Calculated properties

We ran r2SCAN+D4 on CaRb2SSe3Zn2 (space group Cm, #8) and found that its static εr is 9. When CsCuSe2Zn (space group Cmme, #67) is calculated with GGA-PBEsol, the static εr is 11. When AgC2O2 (space group P2_1/c, #14) is calculated with GGA-PBEsol, the static εr is 7. When ClI3Na2Sn (space group Amm2, #38) is calculated with GGA-PBEsol (remark: doubtful), the static εr is 17. When CdMgS4Zn2 (space group I-42m, #121) is calculated with GGA-PBEsol, the static εr is 9. When L-LiO8Ta3 is calculated with GGA-PBEsol, the static εr is 29. When Ba2I2MgS2 (space group I4/mmm, #139) is calculated with GGA-PBEsol, the static εr is 12. When Ag2Al2S2TeSe (space group P1) is calculated with GGA-PBEsol (remark: doubtful), the static εr is 10.